{"compound": "ruthenium monoaluminide (RuAl)", "space_group": "Pm-3m, #221", "system": "La solute, chemical-potential range limited by precipitation of the pure elements or by vacancies forming spontaneously, without other compounds as competing phases", "method": "RPBE on r2SCAN geometries", "remark": "the same calculation in r2SCAN missed its lab check; this route is in doubt", "equilibrium activation energy for diffusion by the Ru vacancy mechanism, relative to its most stable site (Ru-rich limit) [eV]": 4.58, "equilibrium activation energy for diffusion by the Al vacancy mechanism, relative to its most stable site (Ru-rich limit) [eV]": 4.79, "equilibrium activation energy for diffusion by the Ru vacancy mechanism, relative to its most stable site (Al-rich limit) [eV]": 2.10, "equilibrium activation energy for diffusion by the Al vacancy mechanism, relative to its most stable site (Al-rich limit) [eV]": 7.38}
{"compound": "the aqueous cleavage of the Si-O bond of Si(OH)F2-OSiH3 (a cluster model of SiO2) by H3PO4", "system": "6 further explicit waters, etchant at 1 mol/L, associative path", "method": "ωB97M-V/C-PCM//B3LYP-D4", "remark": "this method missed its lab check; the change with temperature is unreliable", "log10(k_Eyring/s⁻¹) per bond at 80 °C with 1 mol/L etchant": 0.6, "log10(k_Eyring/s⁻¹) per bond at 160 °C with 1 mol/L etchant": 0.9}
{"compound": "dissociation of adsorbed HCOOH to adsorbed HCO and OH on the Ir(211) surface with CH2CHCH2 preadsorbed at a coverage of 1.8 nm⁻²", "system": "surface cell area 1.09 nm²", "method": "rev-vdW-DF2", "dTS(C-O), breaking bond [Å]": 1.85, "rigid-slab imaginary frequency at the first-order saddle point, given as a positive number [1/cm]": 280, "net Bader charge on the adsorbate in the activated complex [e]": -0.66, "zero-point energy contribution to the forward activation barrier [eV]": -0.03}
{"compound": "hafnium orthosilicate (HfSiO4)", "space_group": "I4_1/amd, #141", "system": "Co at an interstitial site", "method": "DD-RSH-CAM", "r_min(Co–O), charge state q = -3 [Å]": 2.00}
{"compound": "nickel disilicide (NiSi2)", "space_group": "Fm-3m, #225", "system": "vacancy-assisted Hf migration, replacing nickel, with a nickel-site vacancy as its partner", "method": "PBEsol on r2SCAN geometries", "remark": "not checked against measurements; the host rearranges differently round the pair and the lone vacancy; in the lowest pair an atom of Si has filled the Ni vacancy and left its own site empty", "solute–vacancy binding energy (positive = attractive) [eV]": 1.60}
{"compound": "protolytic elimination of C2H6 from Ga(C2H5)(CH3O)2 + CH3OH to form Ga(CH3O)3 in the gas phase", "method": "ωB97M-V//ωB97X-D3(BJ)", "ΔH_rxn at 298 K [kJ/mol]": -55.0, "ΔrG(100 °C, 1 bar) [kJ/mol]": -50.6, "ΔrG(200 °C, 1 bar) [kJ/mol]": -49.1, "ΔrG(300 °C, 1 bar) [kJ/mol]": -47.4, "ΔrG(400 °C, 1 bar) [kJ/mol]": -45.6}
{"compound": "monoclinic zirconium oxide", "system": "vanadium replacing Zr, charge +2, spin 1/2, about C1 symmetry, nucleus: Zr with 7 O at 2.03 to 2.23 Å, 2.22 Å from the atom with the most spin", "method": "hybrid DFT (HSE06)", "remark": "hardly checked against measurements for such a metal; a lower, rearranged state exists; the isotropic part is numerically unsure by about 3 MHz; the isotropic part lacks core polarization", "smallest-magnitude principal value of the ⁹¹Zr hyperfine tensor [MHz]": 8.89, "⁹¹Zr hyperfine interaction tensor eigenvalue of second-largest magnitude [MHz]": 9.87, "A(⁹¹Zr) principal value (largest in magnitude) [MHz]": 10.8}
{"compound": "CH3CH2OH on the (111) face of rhodium precovered by N,N′-dimethylacetamidinate at 2.5 per nm²", "system": "1.57 nm² cell, Me-amd: N,N'-dimethylacetamidinate", "method": "RPBE//rev-vdW-DF2", "remark": "the same calculation in rev-vdW-DF2 missed its lab check on clean surfaces; the clean surface's cell may differ in width; it binds differently on the clean surface", "change in adsorption energy relative to the clean surface (positive = weaker binding) [eV]": 0.27}
{"compound": "elemental silver (Ag)", "space_group": "Fm-3m, #225", "system": "suspended (111)-oriented film, 0.71 nm in thickness,, 3 layers of atoms, upper face decorated with ordered hydrogen adatoms at an areal density of 6.9 nm⁻²", "method": "DFT (r2SCAN)", "remark": "this method missed its lab check on elements' work functions; the adsorbed layer is unstable against desorbing as molecules", "WF (avg. of top and bottom faces) [eV]": 4.52}
{"compound": "loss of the ethylcyclopentadienyl ligand from adsorbed Al(N(CH3)2)2(EtCp), giving Al(N(CH3)2)2* and EtCp*, on Al-terminated NiAl(100)", "method": "RPBE//rev-vdW-DF2", "remark": "an adsorbate's ring lies on the surface, and has nearly left its metal; the barrier may be far too high, as the path may not begin at the reactant's lowest pose; an earlier saddle may be higher; no saddle was found on the path", "energy barrier of the proposed pathway from the adsorbed reactant [eV]": 0.07}
{"compound": "AlH3(N(CH3)3) adsorbed on Al/Ir-terminated IrAl(110) precovered with 15.6 Ir per nm²", "system": "1.02 nm² cell", "method": "rev-vdW-DF2", "remark": "a bond is so stretched that an adsorbate may be little more than its pieces; an adsorbed state may be short-lived; it may split as it lands", "d(Al_ads–Ir_surf), shortest [Å]": 2.35, "d(H_ads–Ir_surf), shortest [Å]": 1.62, "length of the Al–N bond in the adsorbed state [Å]": 1.98, "length of the C–N bond in the adsorbed state [Å]": 1.49, "r_max(Al–H), adsorbate-internal bonds [Å]": 1.96}
{"compound": "am-Ga2O3", "system": "Ga atom (bonded to 4 O; 3.59 Å from the defect) at an O vacancy holding one H (charge +1; as H on metal; the missing O was bonded to 3 Ga; nearest metals Ga at 1.8 Å, Ga at 2.2 Å, Ga at 2.3 Å, Ga at 3.1 Å and Ga at 3.6 Å)", "method": "LAK on r2SCAN geometries", "remark": "such values missed their lab check; a learned potential made the glass", "⁷¹Ga quadrupolar coupling constant C_Q [MHz]": 19.1}
{"compound": "hydroxyl-covered (0001) face of alpha-Al2O3 with 15.3 bridged OH groups/nm²", "system": "gain peak (mostly the C-H stretch of CH bonded to two C and Ru) in the infrared difference spectrum (after less before, reacting groups only, field normal to the surface, 20 cm-1 line width) of the step O-H* + Ru(EtCp)2 → O-Ru(EtCp)* + EtCpH, cell area 1.4 nm²", "method": "r2SCAN+rVV10", "remark": "not checked against measurements; the product may have lower forms", "per-cell gain in infrared absorption intensity, given as that of one equally tall line [km/mol]": 2.8}
{"compound": "F-decorated Σ17 [001](530) symmetric tilt GB of bcc-Mo", "system": "interstitial impurity, 1.15 impurity atoms per nm²", "method": "r2SCAN + Landauer transport", "remark": "this method missed its lab check on pure metals' clean boundaries; may not be converged", "increase in resistance-area product over the clean boundary [fΩ m²]": 0.080, "resistance-area product [fΩ m²]": 0.940, "electron reflection coefficient R (mean) [%]": 52.9, "Landauer G/A [×10¹⁵ S/m²]": 0.5632}
{"compound": "amorphous HfO2 with 6.7 F per nm²", "system": "surface Hf atom (bonded to 3 O and 4 F, and to N of the adsorbate; 2.6 Å below the adsorbate-free surface's top heavy atom) beside intact adsorbed SiMe3(NHSiMe3), coverage 0.84 per nm²", "method": "HSE06 ΔSCF on r2SCAN+rVV10 geometries", "remark": "its lab check passed, but had no case like this; one small patch, and a learned potential made the glass; the surface is metastable, as it has a lower form; its calibration, in a metal, may not carry over; less sure for a transition metal in a compound", "Hf 4f7/2 core ionization energy (relative to the vacuum level of the surface with no adsorbate, calibrated using one experimental peak) [eV]": 22.65}
{"compound": "shorted capacitor with a tetragonal PbTiO3 (001) ferroelectric layer (P4mm) on SrRuO3(001) and under SrMoO3(001), each electrode SrO-terminated at the film", "system": "17 cation planes thick, ending in TiO2, cubic perovskite SrRuO3 and cubic perovskite SrMoO3 strained to fit the film, abrupt single-domain model, polarized away from the top interface, reached by spontaneous reversal from the opposite polarity, at the interface that the polarization points toward", "method": "r2SCAN+rVV10", "remark": "not checked against measurements; the film reconstructed here", "area-normalised count of contacts from film titanium to electrode oxygen [per nm²]": 6.6, "length of the shortest contact between titanium in the film and oxygen in the electrode [Å]": 1.80, "mean contact distance between the film's titanium and the electrode's oxygen atoms [Å]": 1.80, "area-normalised count of contacts from film oxygen to electrode strontium [per nm²]": 26.6, "length of the shortest contact between oxygen in the film and strontium in the electrode [Å]": 2.98, "mean contact distance between the film's oxygen and the electrode's strontium atoms [Å]": 2.98}
{"compound": "amorphous In-Ga-Zn-O (In:Ga:Zn = 3:2:1)", "system": "Ga atom (bonded to 4 O; 3.12 Å from the defect) at an O vacancy with one H 3.5 Å away (charge -1; as H on metal; the missing O was bonded to 1 Ga and 3 Zn; the metals nearest to the vacant site are Zn at 1.5 Å, Ga at 1.7 Å, Zn at 2.0 Å, In at 3.3 Å and Ga at 3.5 Å)", "method": "DFT (r2SCAN)", "remark": "such values missed their lab check; a learned potential made the glass; metals trap two of the electrons, and in HSE06 such forms are almost never as stable as charge +1", "⁷¹Ga quadrupolar coupling constant C_Q [MHz]": 12.8, "η (EFG)": 0.15}
{"compound": "AlH3(N(CH3)3) adsorbed on Al-terminated Al3Ta(110) precovered with 8.6 CH3O per nm²", "system": "surface cell area 1.4 nm²", "method": "r2SCAN+rVV10//rev-vdW-DF2", "remark": "the same calculation in rev-vdW-DF2 missed its lab check on clean surfaces; an adsorbed state may be short-lived; it may split as it lands; the layer has a lower arrangement that the search missed", "adsorption energy (negative values indicate binding) [eV]": -0.35}
{"compound": "amorphous ternary oxide containing gallium and zinc in a mole ratio of 5 to 1", "system": "Ga atom (with a share of the trapped electrons; neighbours O at 1.88, 1.91 and 1.94 Å; nearest metal Ga at 2.76 Å; 1.49 Å from the defect) at an O vacancy with one H 2.4 Å away (charge -1; as H on metal; the missing O was bonded to 3 Ga; the metals nearest to the vacant site are Ga at 1.5 Å, Ga at 1.7 Å, Ga at 2.1 Å, Ga at 3.1 Å and Zn at 3.4 Å)", "method": "DFT (r2SCAN)", "remark": "such values missed their lab check; a learned potential made the glass; metals trap two of the electrons", "⁷¹Ga quadrupolar coupling constant C_Q [MHz]": -15.6, "η (EFG)": 0.87}
{"compound": "amorphous Ga-Zn oxide (Ga:Zn = 1:5)", "system": "O atom (bonded to 1 Ga and 3 Zn at 1.89 to 2.10 Å), defect-free, quenched sample 7", "method": "r2SCAN with semicore states", "remark": "such values missed their lab check; a learned potential made the glass", "¹⁷O QCC (C_Q) [MHz]": -1.65}
{"compound": "am-InGaZnO4", "system": "H atom (neighbours Zn at 1.89 Å (which has 3 O), In at 2.12 Å (4 O), In at 2.16 Å (4 O), In at 2.17 Å (5 O); nearest O at 2.60 and 2.63 Å) at an O vacancy holding one H (charge 0; as H on metal; the missing O was bonded to 3 In and 1 Zn; nearest metals Zn at 1.8 Å, In at 1.9 Å, In at 2.3 Å, In at 2.3 Å and Ga at 3.5 Å)", "method": "LAK on r2SCAN geometries", "remark": "not checked against measurements; a learned potential made the glass; it may ionize in a larger cell; this form is never the stable one in HSE06", "¹H isotropic hyperfine coupling constant [MHz]": 108, "principal ¹H hyperfine coupling constant of least magnitude [MHz]": 100, "principal value of A(¹H) with the second-largest magnitude [MHz]": 104, "¹H HFCC (largest-magnitude principal component) [MHz]": 121}
{"compound": "atomic I adsorbed on Co/Si-terminated CoSi(100) precovered with 1.9 (Cp) per nm²", "system": "surface cell area 1.56 nm²", "method": "rev-vdW-DF2", "d(I_ads–Co_surf), shortest [Å]": 2.58, "d(I_ads–Si_surf), shortest [Å]": 2.93}
{"compound": "acid hydrolysis of the Si–N bond in the silicon nitride cluster model Si(NH2)2(OH)-NHSiH3 by H3O⁺ in aqueous solution", "system": "6 additional explicit water molecules, 1 M etchant, associative mechanism", "method": "ωB97M-V/C-PCM//B3LYP-D4", "remark": "this method missed its lab check", "ΔG of the reactant complex vs. separated reactants (25 °C) [kJ/mol]": -24.8, "ΔG of TS1 for Si-O bond formation at 25 °C with respect to the separate reactants [kJ/mol]": 1.0, "G_rel of the 1st intermediate (adduct, T = 25 °C, referenced to separated reactants) [kJ/mol]": -18.0, "Gibbs energy ΔG at 25 °C of transition state 2 (2 hydrogen transfers) referenced to infinitely separated reactants [kJ/mol]": -7.4, "Gibbs free energy change from the separated reactants to the second intermediate, an adduct, at 25 °C [kJ/mol]": -13.7, "Gibbs energy of the third reaction intermediate (adduct) minus the summed Gibbs energies of the individual reactants at 25 °C [kJ/mol]": -66.7}
{"compound": "amorphous In-Ga-Zn-O (In:Ga:Zn = 1:1:2)", "system": "Zn atom (bonded to 4 O; 3.53 Å from the defect) at an O vacancy holding one H (charge -1; as H on metal; the missing O was bonded to 1 In, 1 Ga and 2 Zn; nearest metals In at 2.0 Å, Zn at 2.0 Å, Zn at 2.1 Å, Ga at 2.2 Å and Zn at 3.4 Å)", "method": "LAK on r2SCAN geometries", "remark": "such values missed their lab check; a learned potential made the glass; metals trap two of the electrons, and in HSE06 such forms are almost never as stable as charge +1; the sign means little, as η is near 1", "QCC C_Q for Zn-67 [MHz]": 12.3}